Calculated properties

[r²SCAN] SrHfF6 (Fm-3m): K0 = 52 GPa
[r2SCAN+rVV10] MgAs4 (P41212): K0 = 51 GPa